Simulation summary

Boltzmann equation in r2SCAN+U gives Cu3Fe2MgO8 (space group C2/m, monoclinic) (temperature: 300, grain: 20) a mean relative phonon linewidth at 300 K (BTE, r2SCAN+U) of 1.12 % and a relative contribution of phonon coherences to the lattice thermal conductivity at 300 K (BTE, r2SCAN+U) of 2.30 %.
Boltzmann equation in r2SCAN+U gives BaHo2NiO5 (space group Immm, orthorhombic) (temperature: 300) a mean relative phonon linewidth at 300 K (BTE, r2SCAN+U) of 4.49 % and a relative contribution of phonon coherences to the lattice thermal conductivity at 300 K (BTE, r2SCAN+U) of 12.81 %.
Boltzmann equation in r2SCAN+U gives Ga2MgMn2O8 (space group Imm2, orthorhombic) (temperature: 300) a mean relative phonon linewidth at 300 K (BTE, r2SCAN+U) of 1.27 % and a relative contribution of phonon coherences to the lattice thermal conductivity at 300 K (BTE, r2SCAN+U) of 1.83 %.
Boltzmann equation in r2SCAN+U gives CrO6Ta2 (space group P21/c, monoclinic) (temperature: 300) a mean relative phonon linewidth at 300 K (BTE, r2SCAN+U) of 3.31 % and a relative contribution of phonon coherences to the lattice thermal conductivity at 300 K (BTE, r2SCAN+U) of 16.13 %.
Boltzmann equation in r2SCAN+U predicts that Fe4Mn5O12 (space group P-1, triclinic) has a mean relative phonon linewidth at 300 K (BTE, r2SCAN+U) of 1.93 %.
Boltzmann equation in r2SCAN+U predicts that MnO4SnZn (space group P4122, tetragonal) (temperature: 300) has a mean relative phonon linewidth at 300 K (BTE, r2SCAN+U) of 1.83 % and a relative contribution of phonon coherences to the lattice thermal conductivity at 300 K (BTE, r2SCAN+U) of 4.04 %.
Boltzmann equation in r2SCAN+U predicts that Ni2TiO4 (space group Fd-3m) (temperature: 300) has a mean relative phonon linewidth at 300 K (BTE, r2SCAN+U) of 1.26 % and a relative contribution of phonon coherences to the lattice thermal conductivity at 300 K (BTE, r2SCAN+U) of 2.32 %.
Boltzmann equation in r2SCAN+U gives MgO3V (space group P-1, triclinic) (temperature: 300, grain: 50) a mean relative phonon linewidth at 300 K (BTE, r2SCAN+U) of 1.69 % and a relative contribution of phonon coherences to the lattice thermal conductivity at 300 K (BTE, r2SCAN+U) of 4.37 %.